At the DFT (PBEsol) level, the (010) surface of CoTiSi [Pnma, orthorhombic] (3.7 Å thick film) shows an average DOS within approximately ±0.2 eV of the Fermi level of 0.893 states/eV per atom. According to DFT (PBEsol), a tungsten-on-molybdenum substitution (W_Mo) in MoTiSi4 [F222, orthorhombic] (1/6 substitution) has a substitution energy of 0.47 eV. At the DFT (PBEsol) level, the (010) surface of Li2SbNbO6 [Amm2, orthorhombic] (6.6 Å thick film) shows a ⟨dNN⟩ of 1.876 Å, a vertical distance between the film's topmost and bottommost nuclei of 6.113 Å and a shortest interatomic distance of 1.811 Å. According to MACE-MPA-0 (machine-learned potential), the (11-20) surface of Si3C [R3m] (3.4 Å film) has an E_surf of 0.86 J/m². According to SevenNet-l3i5+D3(BJ) (machine-learned potential), ScLa3O6 [R3, rhombohedral] has an E_form of -3.49 eV/atom. According to DFT (PBEsol), the (100) surface of GaSb [I-4m2, tetragonal] (8.2 Å thick film) has an average DOS within approximately ±0.2 eV of the Fermi level of 0.397 states/eV per atom. At the DFT (PBEsol) level, ordered Ga0.5In0.5N [C2/m, monoclinic] shows a max. Γ phonon freq. (computed cell) of 561.4 cm⁻¹. At the DFT (PBEsol) level, the (010) surface of NiCoGeSi [Pmc2_1, orthorhombic] (17.4 Å thick film) shows a workfunction of 4.43 eV.